Simulation summary

Within r²SCAN, a lead substitutional on antimony in Zn3Rh4Sb (I4/mmm) (1 in 4) is found to have a DOS near E_F (about ±0.4 eV) of 0.254 states/eV per atom. A neutral vacancy on the hafnium sublattice (site 2 of 2) in InZnHf4C2 (P-6m2) (32-atom cell) was studied in HSE06, where its DOS near E_F (about ±0.4 eV) equals 0.341 states/eV per atom. MoTa2N3 (P-6m2) was studied in HSE06, where its DOS near E_F (about ±0.4 eV) equals 0.271 states/eV per atom. Y4CS2 (Cmmm) was studied in OFR2, where its DOS near E_F (about ±0.4 eV) equals 0.504 states/eV per atom. A potassium substitutional on lanthanum (13-fold site) in AgRhLa2Mg4 (Amm2) (1 in 8) was studied in r²SCAN, where its DOS near E_F (about ±0.4 eV) equals 0.571 states/eV per atom. Within r²SCAN+rVV10, Ni4ZrHf2Si4 (C2/m) is found to have a DOS near E_F (about ±0.4 eV) of 0.345 states/eV per atom. Within HSEsol, a neutral vacancy on the zinc sublattice in ZnPd6W (P4/mmm) (32-atom cell) is found to have a DOS near E_F (about ±0.4 eV) of 0.256 states/eV per atom. Cr3Si-type PtTa3 was studied in optPBE-vdW, where its DOS near E_F (about ±0.4 eV) equals 1.007 states/eV per atom. The neutral strontium self-interstitial in Sr4Ba5 (I4/mmm) (27-atom cell) was studied in r²SCAN+SOC, where its DOS near E_F (about ±0.4 eV) equals 1.399 states/eV per atom. Within HSE06, V3Ag2SbS6 (P31m) is found to have a DOS near E_F (about ±0.4 eV) of 0.448 states/eV per atom. A nitrogen substitutional on oxygen (next to 2 Mg and 2 V) in V2MgO4 (Imma) (1 in 16) was studied in PBEsol, where its DOS near E_F (about ±0.4 eV) equals 0.454 states/eV per atom, its spin polarisation near the Fermi level equals 75.20 %, its M_tot per cell equals 14.95 μB and its largest local spin magnetic moment μ_spin equals 1.732 μB. Within PBEsol, a neutral vacancy on the aluminum sublattice (next to 1 Cu and 3 Pt) in Al4CuPt (C2/m) (36-atom cell) (remark: doubtful) is found to have a DOS near E_F (about ±0.4 eV) of 0.351 states/eV per atom. Nb5Te (Cmmm) was studied in SCAN, where its DOS near E_F (about ±0.4 eV) equals 0.715 states/eV per atom. A neutral vacancy on the gallium sublattice (next to 2 N) in Ga5NAs4 (Imm2) (30-atom cell) was studied in r²SCAN, where its DOS near E_F (about ±0.4 eV) equals 0.237 states/eV per atom. Within MS1, a neutral La vacancy in KLaFe2O6 (P4/mmm) (40-atom cell) is found to have a DOS near E_F (about ±0.4 eV) of 0.244 states/eV per atom, a spin polarisation near the Fermi level of -17.55 % and a largest local spin magnetic moment μ_spin of 3.081 μB. Within PBEsol, neutral zirconium on the rhodium site in RhMoZr2 (Fm-3m) (32-atom cell) (remark: doubtful) is found to have a DOS near E_F (about ±0.4 eV) of 0.704 states/eV per atom. Within r²SCAN+SOC, a neutral Ta vacancy (6-fold site) in Ta5MoN6 (P31m) (36-atom cell) is found to have a DOS near E_F (about ±0.4 eV) of 0.170 states/eV per atom. Within r²SCAN, a neutral Ba interstitial in BaSr3Pd (I4mm) (25-atom cell) is found to have a DOS near E_F (about ±0.4 eV) of 0.828 states/eV per atom. TiFe3C (Pm-3m) was studied in vdW-DF-cx, where its DOS near E_F (about ±0.4 eV) equals 0.666 states/eV per atom. A neutral C vacancy (next to 4 Sc and 2 Ta) in ScTaC2 (Pmmn) (32-atom cell) was studied in r²SCAN, where its DOS near E_F (about ±0.4 eV) equals 0.187 states/eV per atom. Within HSE06, a neutral H interstitial in PtPdNi4 (F-43m) (24-atom cell) (remark: doubtful: the run may have ended in a false, metastable or unconverged electronic or spin state) is found to have a DOS near E_F (about ±0.4 eV) of 0.294 states/eV per atom, a spin polarisation near the Fermi level of -29.41 %, a M_tot per cell of 15.54 μB and a largest local spin magnetic moment μ_spin of 1.037 μB. NiIr9Fe2 (P4/mmm) was studied in r²SCAN, where its DOS near E_F (about ±0.4 eV) equals 1.135 states/eV per atom. Within PBEsol, Y4Ba2Se5S (C2/m) is found to have a DOS near E_F (about ±0.4 eV) of 0.375 states/eV per atom and an E_mix (ref. BaY2S3 and BaY2Se3, both P-3m1) of -4.608 meV/atom. Within LDA, a lead substitutional on aluminum in AlAuCa (P4/nmm) (1 in 8) is found to have a DOS near E_F (about ±0.4 eV) of 0.455 states/eV per atom. Nb substituting for Bi in Bi2O2Te (I4/mmm) (1 in 10) was studied in SOGGA, where its DOS near E_F (about ±0.4 eV) equals 0.254 states/eV per atom. Within EV93, a tin substitutional on gallium in Ga2Cu3Y (P6/mmm) (1 in 12) is found to have a DOS near E_F (about ±0.4 eV) of 0.463 states/eV per atom. La4CaTe5 (I4/m) was studied in LDA, where its DOS near E_F (about ±0.4 eV) equals 0.517 states/eV per atom. Within N12, Cr substituting for Ta in L12 TaCo3 (Pm-3m) (1 in 8) is found to have a DOS near E_F (about ±0.4 eV) of 1.071 states/eV per atom. A neutral vacancy on the magnesium sublattice (site 1 of 2) in La4Mg3 (Cmmm) (28-atom cell) was studied in PBEsol, where its DOS near E_F (about ±0.4 eV) equals 1.393 states/eV per atom. An antimony substitutional on silicon (next to 2 Si and 6 Zr) in ZrSi2 (C2/c) (1 in 20) was studied in PBEsol, where its DOS near E_F (about ±0.4 eV) equals 0.314 states/eV per atom. GaInNAs (Cm) was studied in r²SCAN, where its DOS near E_F (about ±0.4 eV) equals 0.108 states/eV per atom. Within r²SCAN, a neutral Ti vacancy (site 1 of 3) in Zr2Ti3NbN6 (Pmm2) (48-atom cell) is found to have a DOS near E_F (about ±0.4 eV) of 0.385 states/eV per atom.